Simulation summary

A (11-20) slab of CoPt2Ni2Si4 (P3m1) (film thickness 3.9 Å) was studied in LDA, where its mean density of states in a window of roughly ±0.2 eV centred on EF equals 0.780 states/eV per atom. BaEuTi2O5 (I4mm) was studied in HSE, where its magnetization M equals 0.79 μB per atom. A neutral Au vacancy (site 2 of 3) in NiAu5Cu6 (Cmmm) (36-atom cell, from the pure elements) was studied in r²SCAN, where its formation enthalpy equals 1.54 eV. A (100) slab of YPtZnAl2 (I4mm) (film thickness 12.2 Å) was studied in TM (remark: doubtful: it includes the strain energy of another functional's geometry), where its surface energy per unit area equals 1.72 J/m^2. A neutral native silver interstitial in NaAgC2 (P4/mmm) (32-atom supercell, referenced to the pure elements) was studied in r²SCAN, where its formation enthalpy equals 1.24 eV. Within r2SCAN+D3(BJ), a sheet of Hf3S3Se2Te (R3) (layer number N = 1) is found to have an E_vac − E_CBM of 4.84 eV. La3CuSnS7 (P6_3) was studied in GW (G0W0@PBEsol), where its theoretical largest eigenvalue gap in the neighborhood of the Fermi level equals 2.961 eV and its theoretical gap between the highest occupied and lowest unoccupied levels equals 2.961 eV. The neutral platinum vacancy (next to 6 Pt and 6 Rh) in Rh3Pt5 (C2) (32-atom simulation cell, Pt-rich chemical potentials) was studied in PET-OMAD-S (machine-learned potential), where its formation enthalpy equals 1.47 eV. A (101) slab of Y2Pd2Ga (P4/mbm) (film thickness 11.5 Å) was studied in r2SCAN+D3(BJ)-ATM (remark: doubtful: it includes the strain energy of another functional's geometry), where its surface energy per unit area equals 1.42 J/m^2. Within r²SCAN, aluminum substituting for zinc (site 2 of 2) in MgHgZn2Te4 (R3m) (site fraction 1/8) is found to have a theoretical gap between the highest occupied and lowest unoccupied levels of 0.000 eV. A (11-20) slab of wurtzite gallium(III) phosphide (film thickness 7.7 Å) was studied in r²SCAN, where its E_vac − E_CBM equals 3.75 eV. Measurements on GaP (F-43m) find an electron affinity of 4 eV (300 K). Within LDA, titanium substituting for vanadium in VW2 (I4/mmm) (site fraction 1/9) is found to have a mean density of states in a window of roughly ±0.4 eV centred on EF of 0.600 states/eV per atom. Within r²SCAN, the neutral sulfur vacancy (site 2 of 6) in Mg3Pb5S8 (Amm2) (32-atom host supercell) is found to have an average displacement of first-nearest-neighbor atoms away from the defect site of 0.103 Å and a largest atomic shift in the host crystal of 0.465 Å. Within r2SCAN+D3(BJ), fluorine substituting for oxygen (next to 2 Ge) in YAlGeO5 (Pbam) (site fraction 1/20) is found to have a substitution energy E_sub of 1.82 eV. BaRhPtIn2 (P4/nmm) was studied in r²SCAN, where its mean density of states in a window of roughly ±0.4 eV centred on EF equals 0.455 states/eV per atom. Within r²SCAN, Zn substituting for Ag in NaAgV2O4F4 (P2/c) (1 in 4) is found to have a cell spin magnetic moment of 1 Bohr magnetons and a maximum spin magnetic moment on a single atom of 0.372 Bohr magnetons. Ta2Mo (P4/mmm) was studied in MACE-MPA-0 (machine-learned potential), where its volume per atom equals 17.4 Å3/atom. A neutral Ru vacancy in Ru3Ge7 (Im-3m) (40-atom cell, Ge-rich) was studied in BEEF-vdW (remark: doubtful: it includes the strain energy of another functional's geometry), where its formation enthalpy equals 1.02 eV. Within r²SCAN, a (010) slab of Cu2HfS3 (P2_1/m) (film thickness 9.1 Å) is found to have a surface energy per unit area of 0.64 J/m^2. Within LDA, a sheet of As2SSe2 (R-3m) (1 layer) (remark: doubtful: it includes the strain energy of another functional's geometry) is found to have a heat of formation of -0.14 eV atom⁻¹. Within r²SCAN, a sheet of HfTiS2Se2 (C2/m) (1 layer) (remark: doubtful: it includes the strain energy of another functional's geometry) is found to have a heat of formation of -1.52 eV atom⁻¹. Al4TeSeS2 (Cm) was studied in rev-vdW-DF2, where its volume per atom equals 25.0 Å3/atom. Within HSE, a (100) slab of Ta6Nb5 (C2/m) (film thickness 5.9 Å) (remark: doubtful: it includes the strain energy of another functional's geometry) is found to have a surface energy per unit area of 2.77 J/m^2. Within HSEsol, a (101) slab of Ag2TeI4 (I4/m) (film thickness 11.0 Å) is found to have a theoretical energy gap of 2.40 eV.